| Compound | Case | Theory | Remark | Distance from Ni to its nearest bonded Al neighbour [angstrom] | d_max(Ni–Al) [angstrom] | Shortest Ni-Ni bond distance [angstrom] | Longest Ni–Ni bond length [angstrom] | Ni(surface)-P(adsorbate) bond distance [angstrom] |
|---|---|---|---|---|---|---|---|---|
| bare NiAl(110) surface | surface Ni atom (bonded to 6 Al and 3 Ni, and to P of the adsorbate; 0.2 Å below the adsorbate-free surface's top heavy atom; one of 2 alike) beside reacted PCl3 (split into P (on Al and Ni) and 3 × Cl (on Al and Ni)), θ = 1.08 nm⁻² | r²SCAN+rVV10 | other products may be lower | 2.38 | 2.56 | 2.75 | 2.81 | 2.23 |